DFT results

I<sub>6</sub>Na<sub>3</sub>Pu (C2); r²SCAN+rVV10; net moment: 0.00 μB/atom
Cl<sub>6</sub>KNpSc (C2/c); r²SCAN+U; net moment: 0.56 μB/atom
CeGeLaSi (Amm2); r2SCAN; net moment: 0.32 μB/atom
IrK<sub>2</sub>La<sub>2</sub>O<sub>7</sub> (R-3c); r2SCAN; net moment: 0.00 μB/atom
RbMnAsO (Pmc21); r2SCAN; net moment: 0.00 μB/atom
Al<sub>3</sub>Fe<sub>2</sub>Ti<sub>3</sub> (P-62m); r2SCAN; net moment: 0.21 μB/atom
BiF<sub>6</sub>LiMn (P-31c); r²SCAN+U; net moment: 0.00 μB/atom
Na2CoU2(C2O4)6·4H2O (P-1); r²SCAN+U; net moment: 0.13 μB/atom
Fe2Ni5Ir (Pbam); r2SCAN; net moment: 1.32 μB/atom
FePd3 (P63/mmc); r2SCAN; net moment: 1.07 μB/atom; vs expt.: FePd3 (Cu3Au type, Pm-3m): saturation moment per atom = 1 μB (approximate value)
Cs<sub>4</sub>F<sub>7</sub>Mo (C2/m); r²SCAN+U; net moment: 0.00 μB/atom
RbSe<sub>8</sub>Ti<sub>5</sub> (C2/m); r2SCAN; net moment: 0.00 μB/atom
TiV<sub>6</sub>W<sub>5</sub> (Immm); r2SCAN; net moment: 0.08 μB/atom
CuMnSe<sub>2</sub> (P-42m); r2SCAN; net moment: 1.00 μB/atom
RbCu2ZrCl8 (P-1); r²SCAN+rVV10; net moment: 0.00 μB/atom
MnInCrO4 (Imma); r²SCAN+U; net moment: 0.00 μB/atom
Cs<sub>3</sub>NaNp<sub>2</sub>S<sub>6</sub> (C2/m); r²SCAN+rVV10; net moment: 0.00 μB/atom
Hf3FePt12 (P4/mmm); r2SCAN; net moment: 0.00 μB/atom
KO<sub>8</sub>Os<sub>2</sub>Tl (C2/m); r2SCAN; net moment: 0.00 μB/atom
SrPuH2Cl8 (C2/m); r²SCAN+rVV10; net moment: 0.33 μB/atom
CeCo2Br8 (C2/c); r²SCAN+U+rVV10; net moment: 0.00 μB/atom
Ba<sub>3</sub>NaNpO<sub>6</sub> (R-3c); r2SCAN; net moment: 0.18 μB/atom
BaCuNpSe<sub>3</sub> (P2<sub>1</sub>/m); r²SCAN+rVV10; net moment: 0.67 μB/atom
AsCe<sub>2</sub>Te<sub>3</sub> (P-4m2); r²SCAN+rVV10; net moment: 0.00 μB/atom